Calculated properties

1. C₃₀H₂₄N₄ (P1̄): r2SCAN+rVV10 mh* along a 10 m₀
2. C₃H₃IO₂ (Cmce): r2SCAN+rVV10 mh* along a 2.3 m₀, b-axis hole effective mass 3.7 m₀, hole effective mass along c 49 m₀
3. ScSr₂KCl₈ (P2/m): r2SCAN+rVV10 m*h (20° off [101̄]) 2.6 m₀, m*h (17° off [101]) 24 m₀
4. YCuOTe (P4/nmm): r²SCAN hole eff. mass (ab plane) 0.39 m₀, hole effective mass along c 2.4 m₀
5. TeSe₂ (R3̄m): r2SCAN+rVV10 hole eff. mass (ab plane) 0.65 m₀, hole effective mass along c 0.52 m₀
6. Mo₂V₂O₁₁ (R3̄m): r2SCAN+rVV10 hole eff. mass (ab plane) 2.3 m₀, hole effective mass along c 15 m₀
7. NiCdRbCl₆ (C2): r2SCAN+U+rVV10 mh* along a 7.6 m₀, b-axis hole effective mass 20 m₀
8. Na₂NiAsO₇C (P2₁/m): r2SCAN+U b-axis hole effective mass 0.87 m₀, mh* along a 5.3 m₀
9. Mg₂NaRb₂H₇ (I4/mmm): r²SCAN hole eff. mass (ab plane) 0.85 m₀
10. CsAsF₄ (P2₁): r²SCAN b-axis hole effective mass 6.2 m₀, hole band mass in a direction inclined at 5° to [001] 20 m₀
11. Tm₂PbSe₄ (Pnma): r2SCAN+rVV10 hole effective mass along c 0.63 m₀, mh* along a 1.1 m₀, b-axis hole effective mass 2.1 m₀
12. Cr₂MnNa₂O₆ (C2/m): r2SCAN+U b-axis hole effective mass 4.1 m₀, mh* along a 4.3 m₀, out-of-plane hole effective mass (⊥ ab) 17 m₀